First-principles data

| formula | space group | system | functional | remark | result |
|---|---|---|---|---|---|
| (01-18) calcite-type CO₃Zn surface | - | outermost layer O, subsurface ZnCO, from the bulk band edges | DFT-HSE06 | - | E_vac − E_CBM 2.35 eV |
| SSeW | P-6m2 | sulfur on the selenium site, growth conditions most conducive to defect formation | r²SCAN+rVV10 with HSE06 band edges | - | formation energy with the Fermi level at midgap -0.08 eV |
| AlN | - | pair made of gallium incorporated on the aluminum sublattice and hafnium incorporated on the aluminum sublattice | DFT-HSE06 | - | E_bind ((Ga_Al–Hf_Al)[+] from Ga_Al[0] + Hf_Al[+], positive = bound) 0.02 eV; E_bind ((Ga_Al–Hf_Al)[0] from Ga_Al[0] + Hf_Al[0], positive = bound) 0.01 eV; E_bind ((Ga_Al–Hf_Al)[-] from Ga_Al[0] + Hf_Al[-], positive = bound) 0.42 eV |
| AgGaMg₂S₄ | I-42m | silver on the magnesium site | r²SCAN with HSE06 band edges | - | number of unpaired electrons in the 0 charge state 1; number of unpaired electrons in the -1 charge state 0.00 |
| Y₅Si₁.₅Ga₁.₅ | P6₃/mcm | random alloy | DFT-r2SCAN | - | volume per atom 25.6 Å³/atom |
| F₄Sn | I4/mmm | - | r²SCAN+rVV10 | - | energy of exfoliation 33.6 meV/Å^2; E_exfol/atom 111 meV per atom; monolayer IP 11.20 eV |
| (001) Ge₄Sc₅ surface | Pnma | outermost layer half a plane of Sc, subsurface 2 Ge | DFT-r2SCAN | - | surface formation energy 1.45 J/m2 |
| AgAuCl₄ | C2/c | sulfur incorporated on the chlorine sublattice, 8f site at (0.12, 0.02, 0.41) | DFT-HSE06 | - | donor level (+/0) above Ev 0.32 eV; donor level (+/0) below Ec 1.45 eV |
| diamond cubic Si | Fd-3m | Sn on Si's site next to interstitial Cl | DFT-HSE06 | Sn_Si–Cl_i(+1) is lower with its parts further apart; shallow levels aren't counted | most positive stable net charge 1 e |
| wurtzite BeO | P6₃mc | pair made of boron incorporated on the beryllium sublattice and boron incorporated on the beryllium sublattice | DFT-r2SCAN | the host may rearrange around B_Be–B_Be(-4); B_Be–B_Be(-4) may not be converged | transition level (2-/4-) above Ev 7.06 eV |
| Cd4Se3S | Pmn21 | interstitial S | r²SCAN+rVV10 with HSE06 band edges | - | donor level (+/0) above Ev 0.39 eV; donor level (+/0) below Ec 1.33 eV |
| SrTa2O6 | Pnma | (100) surface, ending in 2 O over Sr, from the bulk band edges | DFT-HSE06 | - | E_vac − E_CBM 2.85 eV |
| F₃Y | P-3c1 | yttrium interstitial | r²SCAN with HSE06 band edges | - | acceptor level (0/-) above Ev 8.47 eV; acceptor level (0/-) below Ec 1.55 eV |
| CaFe₃O₁₂Ti₄ | Im-3 | neutral oxygen monovacancy, μ_O at the O-rich limit | r²SCAN+U | - | E_form 5.70 eV |
| YScN2 | R-3m | (10-17) surface, ending in half a plane of Y over N | DFT-r2SCAN | - | surface formation energy 1.78 J/m2 |
| AsP | C2/m | - | r²SCAN+rVV10 | - | energy of exfoliation 15.6 meV/Å^2; E_exfol/atom 79 meV per atom; monolayer IP 5.82 eV; E_vac − E_CBM (monolayer) 4.05 eV |
| La₃O₆Y | R-3 | zirconium incorporated on the lanthanum sublattice | r²SCAN with HSE06 band edges | - | donor level (+/0) above Ev 4.94 eV; donor level (+/0) below Ec 0.45 eV |
| (110) Cu₄MnSn surface | F-43m | outermost layer 2 Cu, subsurface MnCu₂Sn | DFT-r2SCAN | - | WF 4.17 eV |
| MnFeCo2 | P4/mmm | (101) surface, ending in half a plane of Fe over Co | DFT-r2SCAN | - | sphere-integrated magnetisation of the outermost iron atoms 3.16 μ_B; sphere-integrated magnetisation of the outermost cobalt atoms 1.99 μ_B; sphere-integrated magnetisation of the outermost manganese atoms 3.71 μ_B |
| beta-K2SO4-type Ba₂O₄Si | - | phosphorus incorporated on the silicon sublattice, growth conditions most conducive to defect formation | r²SCAN with HSE06 band edges | further charges may be stable | defect formation energy ΔHD,q (q = +1, EF = EV) -4.15 eV; defect formation energy ΔHD,q (q = -1, EF = EV) 6.50 eV |
| sillenite Bi₁₂O₂₀Si | - | - | DFT-r2SCAN | - | E_f -1.47 eV/atom |
| AlB₆O₁₈ScSr₆ | R-3 | magnesium incorporated on the scandium sublattice | r²SCAN with HSE06 band edges | further charges may be stable | number of unpaired electrons in the 0 charge state 1; number of unpaired electrons in the -1 charge state 0.00 |
| S₃Sc₂ | C2/m | sulfur interstitial | r²SCAN with HSE06 band edges | - | ZPL energy for electron capture by the +1 charge state 1.63 eV; E_rel (e⁻ capture at q = +1) 0.42 eV; average vibrational quantum for electron capture by a centre of charge +1 31 meV; lower bound on the electron–phonon coupling strength (Huang–Rhys S) for electron capture at defect charge +1 13.6; classical NMP barrier (e⁻ capture, initial charge state +1) 0.86 eV; photoluminescence peak energy for radiative recombination of a conduction-band electron with the defect in charge state +1 1.21 eV |
| CuSScSe₂Sr | Cmcm | neodymium incorporated on the strontium sublattice, growth conditions most conducive to defect formation | r²SCAN with HSE06 band edges | further charges may be stable | defect formation energy ΔHD,q (q = +1, EF = EV) -0.58 eV; defect formation energy ΔHD,q (q = 0, EF = EV) 1.01 eV |
| (010) AlIrO₄ surface | Cmmm | outermost layer O, subsurface AlIrO₂ | DFT-r2SCAN | - | outward shift δz of outer O atoms with respect to mid-slab 0.05 Å |
| (010) As₂DyK₃S₈ surface | C2/c | outermost layer K (out of KS₂), subsurface half a plane of K, 2 S (out of KS₂) and 2 As, from the bulk band edges | r²SCAN+rVV10 | 4f levels left out | VBM depth below vacuum 4.66 eV |
| Cu2HgSiSe2S2 | Fmm2 | Se vacancy, in the growth that favours it most | r²SCAN with HSE06 band edges | - | formation energy with the Fermi level at midgap 1.12 eV |
| La₃NbO₇ | Cmcm | neutral lanthanum monovacancy, 8g site at (0.23, 0.3, 0.25), under La-rich conditions | DFT-r2SCAN | - | energy of formation with atoms fixed at their unrelaxed positions 15.34 eV; net moment change 1 μ_B |
| (111) L12 Ag₃Mg surface | - | outermost layer Ag3Mg, subsurface Ag3Mg | DFT-r2SCAN | - | surface formation energy 0.93 J/m2 |
| Ge₂Hf₃ | P4/mbm | dilute As solute | DFT-r2SCAN | it replaces Ge; with a chemical potential of -1.13 eV for the replaced atom | impurity solution energy relative to its pure element -1.75 eV |
| Ag₄Ge₂HgS₇ | Cc | mercury monovacancy, growth conditions most conducive to defect formation | r²SCAN with HSE06 band edges | - | formation energy with the Fermi level at midgap 0.81 eV |
| sillimanite (Al₂O₅Si) | Pnma | titanium incorporated on the aluminum sublattice, 4c site (0.15, 0.25, 0.36), most favorable growth conditions for this defect | r²SCAN with HSE06 band edges | - | defect formation energy ΔHD,q (q = +1, EF = EV) -3.11 eV; defect formation energy ΔHD,q (q = 0, EF = EV) 1.32 eV; defect formation energy ΔHD,q (q = -2, EF = EV) 14.04 eV; defect formation energy ΔHD,q (q = -3, EF = EV) 21.61 eV |